Ba2V2O7 (P-1), (010) face, terminated by O over O, O, O and BaO, from the bulk band edges; r²SCAN; electron affinity 3.43 eV
C5H10ErNO8 (P2_1), (10-2) face, terminated by H (out of HO) over H, O (out of 3 O), H2N (out of H4NO), half a layer of C, CH, H, H (out of CHO), O (out of HO2), HO (out of HO2), CO (out of CHO), half a layer of C, H2O (out of H4NO), 2 O (out of 3 O), Er, C, O (out of HO) and HO, from the bulk band edges; r2SCAN+rVV10 (remark: 4f levels left out); electron affinity 1.65 eV
SrTm2O4 (Pnma), (100) surface, ending in half a plane of Sr over O, from the bulk band edges; r²SCAN (remark: 4f levels left out); electron affinity -0.74 eV
Zn2SnGeAs4 (I-4), (001) face, terminated by half a layer of As over ZnGe, from the bulk band edges; HSE; electron affinity 4.48 eV
KNaMoO2F4 (P4/nmm), (111) face, terminated by O over MoF3, from the bulk band edges; HSE; electron affinity 4.78 eV
La4N2Se3 (C2/c), (101) face, terminated by N over LaSe, from the bulk band edges; r2SCAN+rVV10; electron affinity 2.53 eV
1T-VCl2, (0001) face, terminated by Cl over V, from the bulk band edges; HSE; electron affinity 2.20 eV
CaCu2O4 (Pmna), (111) face, terminated by O over Cu, from the bulk band edges; r²SCAN; electron affinity 5.27 eV
Ag2MgGeS4 (Pmn2_1), (010) face, terminated by Ag2S2 over GeS, from the bulk band edges; HSE; electron affinity 3.99 eV
Ca2MoO4 (Pbca), (001) surface, ending in O over Ca, from the bulk band edges; HSE; electron affinity 1.16 eV
Ca2InOsO6 (P2_1/c), (001) face, terminated by O over 2 Ca, from the bulk band edges; r²SCAN; electron affinity 2.29 eV
FeSnF6 (P-1), (101) face, terminated by F over 2 F, from the bulk band edges; HSE; electron affinity 4.74 eV
AgCuGa2Se4 (I-4), (102) surface, ending in Se over AgCuGa2Se2, from the bulk band edges; r²SCAN; electron affinity 4.68 eV
ZrMo2O8 (C2/c), (110) surface, ending in O over half a plane of Mo, O, O, 2 O and MoO, from the bulk band edges; r²SCAN; electron affinity 6.54 eV
Ba3Cu2O5 (Immm), (112) face, terminated by BaO over Cu, from the bulk band edges; r²SCAN; electron affinity 2.22 eV
Na2CdCl4 (Pbam), (010) surface, ending in Cl over Na, from the bulk band edges; r²SCAN; electron affinity 2.74 eV
SrLa2IrO6 (P2_1/c), (10-1) face, terminated by O over O and O, from the bulk band edges; HSE; electron affinity 2.65 eV
TlSnPS4 (Pna2_1), (100) face, terminated by 2 S over P, from the bulk band edges; HSE; electron affinity 3.62 eV
SrEr2O4 (Pnma), (100) face, terminated by half a layer of Sr over O, from the bulk band edges; r²SCAN (remark: 4f levels left out); electron affinity -0.60 eV
YPO4 (P21/c), (001) surface, ending in half a plane of O over Y, from the bulk band edges; r²SCAN; electron affinity 1.51 eV
La2ScRhO6 (P2_1/c), (10-1) face, terminated by 2 O over O, from the bulk band edges; HSE; electron affinity 1.75 eV
Ta2Ni3S8 (Pbam), (110) face, terminated by Ni over S, S and Ta, from the bulk band edges; r²SCAN; electron affinity 5.02 eV
Ag3FeF8 (P1), (100) face, terminated by 4 F over Ag2Fe, from the bulk band edges; r²SCAN; electron affinity 8.22 eV
BiSb3S6 (P2_1/m), (001) face, terminated by S over S and Sb, from the bulk band edges; r2SCAN+rVV10; electron affinity 5.11 eV